Simulation summary

SevenNet-l3i5+D3(BJ) (machine-learned potential) predicts that BiSbTe3 (P2/m) has an arithmetic mean of the Voigt and Reuss shear moduli of 16.09 GPa, a Young's modulus E in the Hill approximation of 42.24 GPa and a Poisson's ratio (Hill) of 0.313.
rev-vdW-DF2 gives the (311) surface of Cu (Fm-3m) (14.0 Å film) (remark: doubtful: it includes the strain energy of another functional's geometry) a surface formation energy of 1.80 J/m². Experimentally, Cu (Fm-3m) has a mean surface energy of 1.78 J/m².
PBEsol predicts that a (11-20)-oriented Co6Cu surface (R-3m) (4.9 Å film) has a vacuum work function of 4.52 eV.
HSE06 predicts that a (11-20)-oriented B2NP surface (R3m) (5.8 Å film) has an ionisation energy of 5.88 eV.